First-principles data

formula & system & theory & result \\
\hline
post-reaction complex for the gas-phase ligand metathesis WCl$_{6}$ + Al(CH$_{3}$)$_{3}$ → W(CH$_{3}$)Cl$_{5}$ + Al(CH$_{3}$)$_{2}$Cl & singlet & ωB97X-D3(BJ) & W-Cl distance (bond that the reaction breaks) 4.49 Å; W-Cl Mayer bond order (bond that the reaction breaks) 0.00; Al-C distance (bond that the reaction breaks) 3.49 Å; Al-C Mayer bond order (bond that the reaction breaks) 0.00; W-C distance (bond that the reaction forms) 2.11 Å; W-C Mayer bond order (bond that the reaction forms) 1.11 \\
WCl$_{5}$ + Si(OCH$_{3}$)(OSiH$_{3}$)$_{3}$ → W(CH$_{3}$O)Cl$_{4}$ + SiCl(OSiH$_{3}$)$_{3}$ transition state (gas phase) & doublet path; second reactant: a molecular model of a methoxy group; surface modeled: silica & ωB97X-D3(BJ) & W-Cl distance (breaking bond) 2.45 Å; W-Cl Mayer bond order (breaking bond) 0.60; Si-O distance (breaking bond) 1.87 Å; Si-O Mayer bond order (breaking bond) 0.62; W-O distance (forming bond) 2.02 Å; W-O Mayer bond order (forming bond) 0.62 \\
WCl$_{5}$···cyclo[OSiH$_{2}$OSiH$_{2}$OSiH$_{2}$] reactant complex leading to W(OSiH$_{2}$OSiH$_{2}$OSiH$_{2}$Cl)Cl$_{4}$ in the gas phase & doublet; second reactant: a molecular model of a siloxane ring of three Si; surface modeled: silica & ωB97X-D3(BJ) & W-Cl distance (bond that the reaction breaks) 2.32 Å; W-Cl Mayer bond order (bond that the reaction breaks) 1.02; Si-O distance (bond that the reaction breaks) 1.71 Å; Si-O Mayer bond order (bond that the reaction breaks) 0.85; W-O distance (bond that the reaction forms) 2.25 Å; W-O Mayer bond order (bond that the reaction forms) 0.29 \\
reactant complex (RC) of WCl$_{5}$(g) + Si(OOH)(OSiH$_{3}$)$_{3}$(g) → W(OOSi(OSiH$_{3}$)$_{3}$)Cl$_{4}$(g) + HCl(g) & doublet; second reactant: a molecular model of a hydroperoxide; surface modeled: silica & ωB97X-D3(BJ) & W-Cl distance (bond that the reaction breaks) 2.36 Å; W-Cl Mayer bond order (bond that the reaction breaks) 0.94; H-O distance (bond that the reaction breaks) 0.99 Å; H-O Mayer bond order (bond that the reaction breaks) 0.90; W-O distance (bond that the reaction forms) 3.12 Å; W-O Mayer bond order (bond that the reaction forms) 0.03 \\
insertion reaction WOCl$_{4}$ + SiH$_{2}$ → WO(SiH$_{2}$Cl)Cl$_{3}$ in the gas phase & - & ωB97X-D3(BJ) & W-Cl distance (reacting bond in the first reactant) 2.28 Å; W-Cl Mayer bond order (reacting bond in the first reactant) 1.10; Hirshfeld charge on the W in the first reactant 0.69 e \\
WO$_{2}$Cl$_{2}$ + H → WO$_{2}$Cl + HCl abstraction transition state in the gas phase & doublet path & ωB97X-D3(BJ) & W-Cl distance (breaking bond) 2.58 Å; W-Cl Mayer bond order (breaking bond) 0.50; H-Cl distance (forming bond) 1.39 Å; H-Cl Mayer bond order (forming bond) 0.69 \\
the transition state of the gas-phase ligand exchange WOCl4 + SiH3N(CH3)2 → WO(N(CH3)2)Cl3 + SiH3Cl & singlet path & ωB97X-D3(BJ) & W-Cl distance (breaking bond) 2.65 Å; W-Cl Mayer bond order (breaking bond) 0.42; Si-N distance (breaking bond) 2.18 Å; Si-N Mayer bond order (breaking bond) 0.44; W-N distance (forming bond) 2.09 Å; W-N Mayer bond order (forming bond) 0.72 \\
gas-phase protonolysis TS for WCl$_{6}$ + HCOOH → W(HCOO)Cl$_{5}$ + HCl & singlet path & ωB97X-D3(BJ) & W-Cl distance (breaking bond) 2.94 Å; W-Cl Mayer bond order (breaking bond) 0.41; H-O distance (breaking bond) 1.48 Å; H-O Mayer bond order (breaking bond) 0.20; W-O distance (forming bond) 1.98 Å; W-O Mayer bond order (forming bond) 0.79 \\
WOF$_{4}$ + HCl → WOClF$_{3}$ + HF (gas-phase protonolysis) & - & ωB97X-D3(BJ) & W-Cl distance (new bond in the first product) 2.27 Å; W-Cl Mayer bond order (new bond in the first product) 1.13; Hirshfeld charge on the W in the first product 0.92 e; H-F distance (new bond in the second product) 0.93 Å; H-F Mayer bond order (new bond in the second product) 0.97 \\
precursor complex in the gas-phase ligand metathesis of WOCl$_{4}$ with AlH(CH$_{3}$)$_{2}$ giving WH(O)Cl$_{3}$ and Al(CH$_{3}$)$_{2}$Cl & singlet & ωB97X-D3(BJ) & W-Cl distance (bond that the reaction breaks) 2.28 Å; W-Cl Mayer bond order (bond that the reaction breaks) 1.17; Al-H distance (bond that the reaction breaks) 1.83 Å; Al-H Mayer bond order (bond that the reaction breaks) 0.28; W-H distance (bond that the reaction forms) 1.83 Å; W-H Mayer bond order (bond that the reaction forms) 0.62 \\
reaction of WO$_{2}$Cl$_{2}$ with SiH$_{4}$ to form WO$_{2}$(SiH$_{3}$)Cl and HCl in the gas phase & - & ωB97X-D3(BJ) & W-Cl distance (reacting bond in the first reactant) 2.25 Å; W-Cl Mayer bond order (reacting bond in the first reactant) 1.09; Hirshfeld charge on the W in the first reactant 0.78 e; H-Si distance (reacting bond in the second reactant) 1.48 Å; H-Si Mayer bond order (reacting bond in the second reactant) 0.96 \\
reaction of WCl$_{5}$ with SiHCl$_{3}$ to form W(SiCl$_{3}$)Cl$_{4}$ and HCl in the gas phase & - & ωB97X-D3(BJ) & W-Cl distance (reacting bond in the first reactant) 2.30 Å; W-Cl Mayer bond order (reacting bond in the first reactant) 1.10; Hirshfeld charge on the W in the first reactant 0.51 e; H-Si distance (reacting bond in the second reactant) 1.47 Å; H-Si Mayer bond order (reacting bond in the second reactant) 0.94 \\